At the ωB97M-V//PBE0-D3(BJ) level, the gas-phase reaction TeH(OtBu) → Te + tBuOH (remark: not checked against measurements; spin-orbit coupling is treated only roughly) shows a heat of reaction at 298 K (ΔH, negative if exothermic) of 36.3 kJ mol⁻¹, a Gibbs free energy of reaction at 298 K and 1 bar of 0.0 kJ mol⁻¹, a Gibbs free energy of reaction at 500 K and 1 bar of -25 kJ mol⁻¹ and a Gibbs free energy of reaction at 700 K and 1 bar of -49 kJ mol⁻¹.

At the LAK on r²SCAN geometries level, a Ga atom (bonded to 4 O at 1.84 to 1.86 Å) in low-density amorphous structure of InGaZnO4 at 5.53 grams per cubic centimetre (quenched sample no. 4, free of defects) (remark: such values missed their lab check; a learned potential made the glass) shows a ⁷¹Ga C_Q of 7.8 MHz.

At the LDA level, an antiparallel HfS2 bilayer undergoing an interlayer translation from the AbC AcB to the AbC BaC registry (under +4% biaxial strain, stacking listed bottom to top, anions in uppercase) (remark: not checked against measurements; the LDA lacks long-range dispersion) shows an interlayer binding energy of 9.54 meV/Å^2.

At the optB88-vdW//rev-vdW-DF2 level, surface-bound Al(2,4-pentanedionate)(CH3)2 on CoAl (110), Al/Co-terminated (acac: acetylacetonate) (remark: the same calculation in rev-vdW-DF2 missed its lab check) shows a surface binding energy of the adsorbate, Eb (negative if bound) of -1.81 eV and a formation energy relative to Al(s), CH4(g), H2O(g) and H2(g) of 2.50 eV.